Computed values

Compound  System  Functional  Remark  Infrared intensity (per cell, field normal to the surface) [km/mol]
Si(001)-(2×1) surface terminated with hydrogen except at the reaction site  band of the Ge-H stretch of GeH bonded to Ge and two Si (one mode per cell) at the reacting site after the step AsH3(g) → AsH2* + H* (at the two atoms of one dimer (bare Ge and bare Ge)), slab model with a cell area of 2.4 nm²  GGA-PBEsol  not checked against measurements; the product may have lower forms  18
α-cristobalite SiO2(101) with 4.9 single silanols per nm²  band of the bend of OH bonded to Si (2 modes per cell) at the reacting site before the step O-HfCl3* + H2O → O-HfCl2(OH)* + HCl (earlier: HfCl4 binds at O-H and loses Cl as HCl), 1.6 nm² cell  rev-vdW-DF2  not checked against measurements; less sure, as it couples to atoms that were held  74